First-principles data

crystal; symmetry; system; method; remark; result; expt.
rhombohedral Cd5S4Se; R3m, No. 160; -; PBEsol; -; formation energy -0.60 eV per atom; -
tetragonal TaSiC2; P-4m2, No. 115; -; r2SCAN; -; "density of states within about 0.2 eV of the Fermi level 0.505 states/eV per atom; mean Fermi velocity 4.195 10⁵ m/s"; -
rhombohedral Nb5C2N3; R-3m, No. 166; -; PET-MAD-S 1.6 (machine-learned potential); -; bulk modulus 264 GPa; -
cubic K2AgSbCl6; Fm-3m, No. 225; at 4 GPa; PBEsol; -; "lattice constant a 10.13 Å; density 3.327 g/cm³; mean distance to the nearest neighbour 2.727 Å; shortest distance from K to its first shell of neighbours 3.581 Å; longest distance from K to its first shell of neighbours 3.581 Å; change in volume -9.331 %"; -
AlTaO4; I-4m2; -; PBE; -; formation energy -2.83 eV per atom; -
rhombohedral InGaZnO4; R3m, No. 160; -3% uniaxial strain along [11-20]; PBEsol; -; computed smallest direct gap 1.084 eV; unstrained InGaZnO4 (R-3m): band gap = 3.5 eV (single crystal)
Na2ZnHfO4; C2/m; +3.6% shear strain between [010] and [100]; PBEsol; without LO-TO splitting; highest zone-center phonon frequency 605 cm⁻¹; -
trigonal Sn2SSe3; P3m1, No. 156; -; mBJ; -; hole mass (harmonic mean over directions) 0.794 m_e; -
trigonal Hf2W2AlC3; P-3m1, No. 164; +3% biaxial strain in the (0001) plane; r2SCAN; doubtful; energy relative to the unstrained cell 32.35 meV/atom; -
Heusler LuCu2In; -; +1.5% shear strain between [110] and [001]; PBEsol; -; "mean distance to the nearest neighbour 2.767 Å; shortest distance from In to its first shell of neighbours 2.762 Å; longest distance from In to its first shell of neighbours 2.821 Å"; -
orthorhombic CsAlSeTe; Fmmm, No. 69; +3% uniaxial strain along [010]; PET-MAD-S 1.6 (machine-learned potential); -; "energy relative to the unstrained cell 1.881 meV/atom; uniaxial stress, positive in tension 0.565 GPa"; -
cubic Mo; Fm-3m, No. 225; -; EAM (force field); doubtful: the cell is unstable against strain in DFT; "shear modulus (Hill average) 53.42 GPa; Young's modulus (Hill average) 141.5 GPa; elastic constant C11 174.9 GPa; elastic constant C12 113.9 GPa; elastic constant C44 77.72 GPa; Poisson's ratio (Hill average) 0.324"; "Mo (Im-3m): shear modulus = 126 GPa (polycrystal, 293 K), Poisson's ratio = 0.3; Mo (bcc, Im-3m): Young's modulus = 330 GPa (293 K)"